PBEsol on r²SCAN+rVV10 geometries run on a free-standing (100) film of 6 cation layers cut from monoclinic (P21/c) ZrO2, with 1 NH3 taken up on each face per 28 Å² cell (remark: not checked against measurements; sensitive to the arrangement of H) finished: absolute value of the vacuum-level discontinuity across the film = 0.00 eV
r²SCAN on r²SCAN+rVV10 geometries run on a free-standing (110) film of 8 cation layers cut from polar orthorhombic (Pca21) HfO2, polar axis c, with 3 × (O replaced by NH) on each face per 36 Å² cell (remark: not checked against measurements; sensitive to the arrangement of H) finished: absolute value of the vacuum-level discontinuity across the film = 0.01 eV